First-principles data

Ca3Cu2NiO16P4 (space group P2_1) / r2SCAN+U / electron DOS effective mass: 8.8 m₀ / effective density of states at the conduction band edge at room temperature: 6.6e+20 per cm³ / CB1–CB2 separation within the CBM spin channel: 0.00 eV / separation between the spin-up and spin-down conduction band minima: 0.13 eV / m_h: 5.3 m₀ / hole DOS effective mass: 6.8 m₀
Br4H2Se2 (space group P1) / r2SCAN+rVV10 / electron DOS effective mass: 2.9 m₀ / effective density of states at the conduction band edge at room temperature: 1.2e+20 per cm³ / energy separation to the next conduction band: 0.83 eV / m_h: 1.0 m₀ / hole DOS effective mass: 2.9 m₀ / valence-band effective DOS at room temperature: 1.2e+20 per cm³
BaK2NpO5 (space group Immm) / r2SCAN meta-GGA / electron DOS effective mass: 7.1 m₀ / effective density of states at the conduction band edge at room temperature: 4.8e+20 per cm³ / CB1–CB2 separation within the CBM spin channel: 0.01 eV / hole DOS effective mass: 27 m₀ / valence-band effective DOS at room temperature: 3.5e+21 per cm³ / valence-band separation E_v1 − E_v2 within the VBM spin channel: 0.61 eV
KNaAgSb (space group P21/m) / r2SCAN+rVV10 / electron DOS effective mass: 0.45 m₀ / effective density of states at the conduction band edge at room temperature: 7.6e+18 per cm³ / energy separation to the next conduction band: 0.52 eV / m_h: 1.3 m₀ / hole DOS effective mass: 2.4 m₀ / valence-band effective DOS at room temperature: 9.5e+19 per cm³
Ce2KLiSe4 (space group Cmcm) / r2SCAN+rVV10 / electron DOS effective mass: 1.2 m₀ / effective density of states at the conduction band edge at room temperature: 3.2e+19 per cm³ / CB1–CB2 separation within the CBM spin channel: 0.00 eV / hole DOS effective mass: 29 m₀ / valence-band effective DOS at room temperature: 3.9e+21 per cm³ / valence-band separation E_v1 − E_v2 within the VBM spin channel: 0.00 eV
C17H18O4 (space group Cc) / r2SCAN+rVV10 / electron DOS effective mass: 4.9 m₀ / effective density of states at the conduction band edge at room temperature: 2.7e+20 per cm³ / energy separation to the next conduction band: 0.00 eV / m_h: 5.1 m₀ / hole DOS effective mass: 4.5 m₀ / valence-band effective DOS at room temperature: 2.4e+20 per cm³
K2Ta2O3F6 (space group Pnma) / r2SCAN meta-GGA / electron DOS effective mass: 9.7 m₀ / effective density of states at the conduction band edge at room temperature: 7.6e+20 per cm³ / energy separation to the next conduction band: 0.00 eV / m_h: 1.8 m₀ / hole DOS effective mass: 8.1 m₀ / valence-band effective DOS at room temperature: 5.7e+20 per cm³
O3-CoNaO2 (space group R-3m) / r2SCAN+U / electron DOS effective mass: 4.4 m₀ / effective density of states at the conduction band edge at room temperature: 2.3e+20 per cm³ / energy separation to the next conduction band: 0.68 eV / m_h: 3.2 m₀ / hole DOS effective mass: 11 m₀ / valence-band effective DOS at room temperature: 8.8e+20 per cm³
CoO6PtTa (space group P4_2nm) / r2SCAN+U / electron DOS effective mass: 0.76 m₀ / effective density of states at the conduction band edge at room temperature: 1.7e+19 per cm³ / energy separation to the next conduction band: 0.16 eV / m_h: 4.4 m₀ / hole DOS effective mass: 4.7 m₀ / valence-band effective DOS at room temperature: 2.6e+20 per cm³
C18H14N4O2 (space group P-1) / r2SCAN+rVV10 / electron DOS effective mass: 2.4 m₀ / effective density of states at the conduction band edge at room temperature: 9.4e+19 per cm³ / energy separation to the next conduction band: 0.69 eV / m_h: 11 m₀ / hole DOS effective mass: 8.4 m₀ / valence-band effective DOS at room temperature: 6.1e+20 per cm³
Ag2BaCl6Cs2 (space group C2/m) / r2SCAN+rVV10 / electron DOS effective mass: 0.49 m₀ / effective density of states at the conduction band edge at room temperature: 8.5e+18 per cm³ / energy separation to the next conduction band: 1.42 eV / m_h: 2.8 m₀ / hole DOS effective mass: 3.0 m₀ / valence-band effective DOS at room temperature: 1.3e+20 per cm³
Ag2CO3 (space group P31c) / r2SCAN meta-GGA / electron DOS effective mass: 0.85 m₀ / effective density of states at the conduction band edge at room temperature: 2e+19 per cm³ / energy separation to the next conduction band: 0.95 eV / m_h: 1.5 m₀ / hole DOS effective mass: 1.6 m₀ / valence-band effective DOS at room temperature: 5e+19 per cm³
Ca3S2Se (space group P-3m1) / r2SCAN meta-GGA / electron DOS effective mass: 1.1 m₀ / effective density of states at the conduction band edge at room temperature: 2.8e+19 per cm³ / energy separation to the next conduction band: 1.66 eV / m_h: 0.86 m₀ / hole DOS effective mass: 1.3 m₀ / valence-band effective DOS at room temperature: 3.9e+19 per cm³
C7H8CuIN2O2 (space group P-1) / r2SCAN+rVV10 / electron DOS effective mass: 9.0 m₀ / effective density of states at the conduction band edge at room temperature: 6.7e+20 per cm³ / energy separation to the next conduction band: 0.00 eV / m_h: 9.4 m₀ / hole DOS effective mass: 6.8 m₀ / valence-band effective DOS at room temperature: 4.5e+20 per cm³
CaSnS2 (space group P21/c) / r2SCAN meta-GGA / electron DOS effective mass: 0.82 m₀ / effective density of states at the conduction band edge at room temperature: 1.8e+19 per cm³ / energy separation to the next conduction band: 0.20 eV / m_h: 0.22 m₀ / hole DOS effective mass: 0.34 m₀ / valence-band effective DOS at room temperature: 4.9e+18 per cm³
NiSi64 (space group R-3m) / r2SCAN meta-GGA / electron DOS effective mass: 1.4 m₀ / effective density of states at the conduction band edge at room temperature: 4.1e+19 per cm³ / energy separation to the next conduction band: 0.05 eV / m_h: 0.33 m₀ / hole DOS effective mass: 1.0 m₀ / valence-band effective DOS at room temperature: 2.6e+19 per cm³
CrCs2I6Na (space group P-3m1) / r2SCAN+U+rVV10 / electron DOS effective mass: 4.7 m₀ / effective density of states at the conduction band edge at room temperature: 2.6e+20 per cm³ / CB1–CB2 separation within the CBM spin channel: 0.14 eV / m_h: 1.1 m₀ / hole DOS effective mass: 1.2 m₀ / valence-band effective DOS at room temperature: 3.1e+19 per cm³
C6H16F2N2O6SU (space group P-1) / r2SCAN+rVV10 / electron DOS effective mass: 25 m₀ / effective density of states at the conduction band edge at room temperature: 3.1e+21 per cm³ / energy separation to the next conduction band: 0.07 eV / m_h: 37 m₀ / hole DOS effective mass: 12 m₀ / valence-band effective DOS at room temperature: 1.1e+21 per cm³
GaO4Ta (space group Pna2_1) / r2SCAN meta-GGA / electron DOS effective mass: 4.2 m₀ / effective density of states at the conduction band edge at room temperature: 2.2e+20 per cm³ / energy separation to the next conduction band: 0.00 eV / m_h: 4.9 m₀ / hole DOS effective mass: 8.0 m₀ / valence-band effective DOS at room temperature: 5.7e+20 per cm³
Ba2HfOS3 (space group Immm) / r2SCAN meta-GGA / electron DOS effective mass: 0.75 m₀ / effective density of states at the conduction band edge at room temperature: 1.6e+19 per cm³ / energy separation to the next conduction band: 0.55 eV / m_h: 0.85 m₀ / hole DOS effective mass: 0.98 m₀ / valence-band effective DOS at room temperature: 2.4e+19 per cm³
CrInMgS4 (space group Imma) / r2SCAN meta-GGA / electron DOS effective mass: 1.5 m₀ / effective density of states at the conduction band edge at room temperature: 4.8e+19 per cm³ / CB1–CB2 separation within the CBM spin channel: 0.00 eV / m_h: 1.2 m₀ / hole DOS effective mass: 1.8 m₀ / valence-band effective DOS at room temperature: 5.9e+19 per cm³
B3Ba3FO9Zn2 (space group Pnma) / r2SCAN meta-GGA / electron DOS effective mass: 0.52 m₀ / effective density of states at the conduction band edge at room temperature: 9.5e+18 per cm³ / energy separation to the next conduction band: 0.24 eV / m_h: 20 m₀ / hole DOS effective mass: 15 m₀ / valence-band effective DOS at room temperature: 1.4e+21 per cm³
AsF6K2Li (space group Fm-3m) / r2SCAN meta-GGA / electron DOS effective mass: 8.8 m₀ / effective density of states at the conduction band edge at room temperature: 6.6e+20 per cm³ / energy separation to the next conduction band: 0.00 eV / m_h: 2.9 m₀ / hole DOS effective mass: 8.9 m₀ / valence-band effective DOS at room temperature: 6.7e+20 per cm³
C8H12Br4Se (space group P-1) / r2SCAN+rVV10 / electron DOS effective mass: 3.0 m₀ / effective density of states at the conduction band edge at room temperature: 1.3e+20 per cm³ / energy separation to the next conduction band: 0.04 eV / m_h: 11 m₀ / hole DOS effective mass: 7.9 m₀ / valence-band effective DOS at room temperature: 5.6e+20 per cm³
FeKO4P (space group P2_1/c) / r2SCAN+U / electron DOS effective mass: 2.8 m₀ / effective density of states at the conduction band edge at room temperature: 1.2e+20 per cm³ / CB1–CB2 separation within the CBM spin channel: 0.00 eV / separation between the spin-up and spin-down conduction band minima: 0.08 eV / hole DOS effective mass: 12 m₀ / valence-band effective DOS at room temperature: 1e+21 per cm³
N2Te3Y4 (space group C2/m) / r2SCAN+rVV10 / electron DOS effective mass: 0.80 m₀ / effective density of states at the conduction band edge at room temperature: 1.8e+19 per cm³ / energy separation to the next conduction band: 1.15 eV / m_h: 0.32 m₀ / hole DOS effective mass: 0.99 m₀ / valence-band effective DOS at room temperature: 2.5e+19 per cm³
BeK2Se2 (space group Ibam) / r2SCAN+rVV10 / electron DOS effective mass: 0.29 m₀ / effective density of states at the conduction band edge at room temperature: 3.8e+18 per cm³ / energy separation to the next conduction band: 0.85 eV / m_h: 1.9 m₀ / hole DOS effective mass: 2.7 m₀ / valence-band effective DOS at room temperature: 1.1e+20 per cm³
YInS3 (space group R-3) / r2SCAN meta-GGA / electron DOS effective mass: 3.9 m₀ / effective density of states at the conduction band edge at room temperature: 1.9e+20 per cm³ / energy separation to the next conduction band: 0.36 eV / m_h: 1.2 m₀ / hole DOS effective mass: 7.0 m₀ / valence-band effective DOS at room temperature: 4.7e+20 per cm³
Ba2O5PaRb (space group Immm) / r2SCAN meta-GGA / electron DOS effective mass: 2.3 m₀ / effective density of states at the conduction band edge at room temperature: 9e+19 per cm³ / energy separation to the next conduction band: 0.46 eV / m_h: 1.9 m₀ / hole DOS effective mass: 1.8 m₀ / valence-band effective DOS at room temperature: 6.3e+19 per cm³
CsF6Fe3O6Se2 (space group P-3m1) / r2SCAN+U / electron DOS effective mass: 20 m₀ / effective density of states at the conduction band edge at room temperature: 2.3e+21 per cm³ / CB1–CB2 separation within the CBM spin channel: 0.00 eV / separation between the spin-up and spin-down conduction band minima: 0.17 eV / m_h: 1.7 m₀ / hole DOS effective mass: 2.3 m₀
Sr7Br2Cl12 (space group P-6) / r2SCAN+rVV10 / electron DOS effective mass: 0.51 m₀ / effective density of states at the conduction band edge at room temperature: 9.1e+18 per cm³ / energy separation to the next conduction band: 0.26 eV / m_h: 7.4 m₀ / hole DOS effective mass: 8.5 m₀ / valence-band effective DOS at room temperature: 6.2e+20 per cm³
EuF6Fr2Rb (space group Fm-3m) / r2SCAN meta-GGA / electron DOS effective mass: 19 m₀ / effective density of states at the conduction band edge at room temperature: 2.1e+21 per cm³ / CB1–CB2 separation within the CBM spin channel: 3.63 eV / separation between the spin-up and spin-down conduction band minima: 3.71 eV / hole DOS effective mass: 34 m₀ / valence-band effective DOS at room temperature: 4.9e+21 per cm³